First-principles data

Formula & Symmetry & Functional & Result \\
\hline
RbAcHgSe$_{3}$ & No. 11 & r2SCAN+rVV10 & average Bader volume of Rb 28.7 Å3; average Bader volume of Hg 24.5 Å3; average Bader volume of Ac 25.9 Å3; average Bader volume of Se 36.4 Å3 \\
C14H38N4NiO10 & P-1 & r2SCAN+rVV10 & average Bader volume of N 9.9 Å3; average Bader volume of H 4.7 Å3; average Bader volume of Ni 9.0 Å3; average Bader volume of C 8.1 Å3; average Bader volume of O 17.4 Å3 \\
C$_{8}$H$_{20}$Cl$_{3}$NPd & No. 71 & r2SCAN+rVV10 & average Bader volume of N 7.3 Å3; average Bader volume of H 6.3 Å3; average Bader volume of Pd 20.7 Å3; average Bader volume of C 8.9 Å3; average Bader volume of Cl 30.4 Å3 \\
In$_{3}$SnBi$_{2}$ & No. 15 & r2SCAN+rVV10 & average Bader volume of In 26.9 Å3; average Bader volume of Sn 28.7 Å3; average Bader volume of Bi 32.4 Å3 \\
ZrNiCuAl & No. 186 & r²SCAN & average Bader volume of Zr 13.9 Å3; average Bader volume of Ni 19.1 Å3; average Bader volume of Cu 17.4 Å3; average Bader volume of Al 9.0 Å3 \\
Ti$_{6}$In$_{2}$O & No. 225 & r²SCAN & average Bader volume of Ti 13.3 Å3; average Bader volume of In 26.9 Å3; average Bader volume of O 10.9 Å3 \\
ScRh$_{6}$Sn$_{4}$ & No. 187 & r²SCAN & average Bader volume of Sc 13.1 Å3; average Bader volume of Rh 18.9 Å3; average Bader volume of Sn 17.2 Å3 \\
CaNiRhGe$_{2}$ & No. 119 & r²SCAN & average Bader volume of Ca 13.2 Å3; average Bader volume of Ni 14.4 Å3; average Bader volume of Rh 19.8 Å3; average Bader volume of Ge 19.1 Å3 \\
Fr2Cd2S3 & C2/m & r2SCAN+rVV10 & average Bader volume of Fr 42.1 Å3; average Bader volume of Cd 20.2 Å3; average Bader volume of S 32.4 Å3 \\
BaCaReN3 & P63/mmc & r²SCAN & average Bader volume of Ba 26.5 Å3; average Bader volume of Ca 12.7 Å3; average Bader volume of Re 19.8 Å3; average Bader volume of N 18.6 Å3 \\
LaEr3S6 & P21/m & r²SCAN & average Bader volume of La 20.5 Å3; average Bader volume of Er 14.9 Å3; average Bader volume of S 28.3 Å3 \\
NaBa4Al2B8O18Cl3 & P42nm & r²SCAN & average Bader volume of Na 9.8 Å3; average Bader volume of Ba 24.9 Å3; average Bader volume of Al 3.5 Å3; average Bader volume of B 1.4 Å3; average Bader volume of O 15.3 Å3; average Bader volume of Cl 32.4 Å3 \\
Ba$_{2}$TmInSe$_{5}$ & No. 36 & r2SCAN+rVV10 & average Bader volume of Ba 26.8 Å3; average Bader volume of Tm 15.6 Å3; average Bader volume of In 19.9 Å3; average Bader volume of Se 35.0 Å3 \\
(C$_{2}$H$_{6}$OS)(CHBr$_{3}$) & No. 9 & r2SCAN+rVV10 & average Bader volume of C 10.3 Å3; average Bader volume of H 6.2 Å3; average Bader volume of O 17.2 Å3; average Bader volume of S 17.8 Å3; average Bader volume of Br 34.8 Å3 \\
MgFe$_{4}$B$_{4}$ & No. 86 & r²SCAN & average Bader volume of Mg 6.0 Å3; average Bader volume of Fe 10.9 Å3; average Bader volume of B 10.1 Å3 \\
Ca$_{4}$AgGa & No. 15 & r²SCAN & average Bader volume of Ca 20.0 Å3; average Bader volume of Ag 49.5 Å3; average Bader volume of Ga 61.6 Å3 \\
C$_{8}$H$_{9}$NO & No. 2 & r2SCAN+rVV10 & average Bader volume of C 10.0 Å3; average Bader volume of H 6.0 Å3; average Bader volume of O 17.6 Å3; average Bader volume of N 13.5 Å3 \\
Ni$_{2}$V$_{8}$O$_{15}$ & No. 15 & r2SCAN+U & average Bader volume of Ni 8.7 Å3; average Bader volume of V 7.6 Å3; average Bader volume of O 11.4 Å3 \\
CaCuAu$_{4}$ & No. 12 & r²SCAN & average Bader volume of Ca 12.6 Å3; average Bader volume of Cu 11.3 Å3; average Bader volume of Au 22.2 Å3 \\
Eu$_{2}$AgGa$_{7}$ & No. 115 & r²SCAN & average Bader volume of Eu 20.7 Å3; average Bader volume of Ag 21.8 Å3; average Bader volume of Ga 19.8 Å3 \\
Hf$_{4}$Ir$_{7}$Si$_{6}$ & No. 229 & r²SCAN & average Bader volume of Hf 12.3 Å3; average Bader volume of Ir 19.6 Å3; average Bader volume of Si 12.2 Å3 \\
BaSr$_{2}$O$_{3}$ & No. 71 & r²SCAN & average Bader volume of Ba 23.9 Å3; average Bader volume of Sr 17.4 Å3; average Bader volume of O 17.5 Å3 \\
TaMoSb & P4/nmm & r2SCAN+rVV10 & average Bader volume of Ta 16.0 Å3; average Bader volume of Mo 17.6 Å3; average Bader volume of Sb 25.7 Å3 \\
Zr$_{6}$AlN & No. 148 & r²SCAN & average Bader volume of Zr 20.4 Å3; average Bader volume of Al 25.6 Å3; average Bader volume of N 12.3 Å3 \\
C$_{6}$H$_{8}$N$_{4}$O$_{2}$ & No. 14 & r2SCAN+rVV10 & average Bader volume of C 6.9 Å3; average Bader volume of H 2.9 Å3; average Bader volume of O 15.9 Å3; average Bader volume of N 14.4 Å3 \\
ScS (scandium monosulfide) & No. 194 & r²SCAN & average Bader volume of Sc 10.7 Å3; average Bader volume of S 24.8 Å3 \\
Ce1 Ga1 O3 & Pnma & r2SCAN+U & average Bader volume of Ce 16.6 Å3; average Bader volume of Ga 6.7 Å3; average Bader volume of O 11.7 Å3 \\
NbPtGa$_{2}$ & No. 123 & r²SCAN & average Bader volume of Nb 14.2 Å3; average Bader volume of Pt 20.8 Å3; average Bader volume of Ga 13.6 Å3 \\
NaInTeSe & Cc & r2SCAN+rVV10 & average Bader volume of Na 10.8 Å3; average Bader volume of In 21.9 Å3; average Bader volume of Te 50.9 Å3; average Bader volume of Se 41.9 Å3 \\
Sc$_{2}$CoAl$_{4}$Ge$_{2}$ & No. 139 & r²SCAN & average Bader volume of Sc 11.9 Å3; average Bader volume of Co 32.4 Å3; average Bader volume of Al 8.5 Å3; average Bader volume of Ge 30.4 Å3 \\
Y$_{3}$Ni$_{4}$Sn$_{4}$ & No. 71 & r²SCAN & average Bader volume of Y 16.6 Å3; average Bader volume of Ni 18.1 Å3; average Bader volume of Sn 26.1 Å3 \\
ScIr2Si & Cmcm & r²SCAN & average Bader volume of Sc 9.8 Å3; average Bader volume of Ir 20.8 Å3; average Bader volume of Si 9.7 Å3 \\